formula	space group	system	functional	remark	result
BiMgRbBr₆	P312	-	DFT (PBEsol)	-	arithmetic mean of the Voigt and Reuss shear moduli 4.94 GPa; Young's modulus E in the Hill approximation 13.11 GPa; second-order elastic constant C11 26.75 GPa; second-order elastic constant C12 14.47 GPa; second-order elastic constant C13 9.37 GPa
HfSrSe₃	P1̄	-	PET-MAD-S 1.6 (machine-learned potential)	-	volume 28.2 A^3/atom
CaInI3	Cmcm	-	DFT-LDA	-	E_f -1.51 eV/atom
Sc₃Cd₃As₃SeS₂	Cm	-	r2SCAN meta-GGA	-	total (electronic + ionic) dielectric constant 11.2
ordered ScAs₀.₇₅Sb₀.₂₅	Cmmm	-	PET-OMAD-S (machine-learned potential)	without LO-TO splitting	highest-frequency Γ mode without LO–TO splitting 284 cm-1
KLiGeF6	P312	-	DFT (PBEsol)	-	me* 0.75 m₀
FeCeGe₃	I4mm	-	WC	doubtful: the average over energy may be far from the value at the Fermi level itself, and can even change the other way	D(E) averaged from about 0.2 eV below to about 0.2 eV above EF 1.112 states/eV per atom
NiCu₂SiSe₂Te₂	C2	-	r2SCAN+rVV10	-	E_f -0.17 eV/atom
Sn₃Co₂Mn	Cmmm	(100) plane strained biaxially by +1%	r2SCAN meta-GGA	doubtful: the cells may be in different spin or electronic states, so their differences needn't come from the stated change	lowest zone-center optical phonon frequency (negative if imaginary) 89.25 cm-1
Be₃CdS₃Se	Pmm2	uniaxial strain ∥ [100]: +1.5%	r2SCAN meta-GGA	-	volume 17.6 A^3/atom
TiSiO4	P63mc	-	r2SCAN meta-GGA	-	E_f -3.13 eV/atom
half-Heusler NbIrGe	F-43m	-	r2SCAN meta-GGA	-	me* 0.25 m₀
WCsBr₆	R3̄m	-	HSE06 hybrid DFT	without LO-TO splitting	highest-frequency Γ mode without LO–TO splitting 232 cm-1
K₃O₄Br	I4/mmm	-	DFT (PBEsol)	-	E_f -1.02 eV/atom
PtMn₃P	P4̄m2	-	SevenNet-0 (machine-learned potential)	doubtful: it relaxed to a cell whose proportions differ from the given one's by over 8%	E_f 0.16 eV/atom
Al₂Ga₂P₂BiSb	Pmm2	-	DFT-LDA	without LO-TO splitting	highest-frequency Γ mode without LO–TO splitting 397 cm-1